{"compound": "SrCaSn2O6", "space_group": "Fm-3m", "method": "GGA-PBE", "average electron effective mass [mₑ]": 0.19}
{"compound": "T2-MgAl₂C₂", "system": "-2.4% (11-20) biaxial strain", "method": "GLLB-SC", "remark": "doubtful: the k-points may have missed a band edge, or a crossing of bands", "average electron effective mass [mₑ]": 0.42}
{"compound": "GaB₄P₅", "space_group": "Cm, No. 8", "system": "+1.2% shear, axes [001] and [010]", "method": "GFN1-xTB (tight binding)", "remark": "doubtful", "average electron effective mass [mₑ]": 0.43}
{"compound": "PbTi₂SnO₆", "space_group": "P4/mmm, No. 123", "method": "mBJ", "remark": "doubtful", "average electron effective mass [mₑ]": 0.87}
{"compound": "RbAgI2", "space_group": "P-3m1", "system": "on the lattice of RbAgBr2", "method": "GGA-PBE", "average electron effective mass [mₑ]": 0.23}
{"compound": "ordered Ge₀.₂₅Si₀.₇₅", "space_group": "Cm, No. 8", "system": "+1.5% uniaxial deformation along [100], cell otherwise fixed", "method": "GFN1-xTB (tight binding)", "average electron effective mass [mₑ]": 0.37}
{"compound": "LiAuTa₂O₆", "space_group": "R3, No. 146", "method": "GGA-PBE", "average electron effective mass [mₑ]": 0.76}
{"compound": "Al₂SiGeO₇", "space_group": "Cm, No. 8", "method": "AM05", "average electron effective mass [mₑ]": 0.45}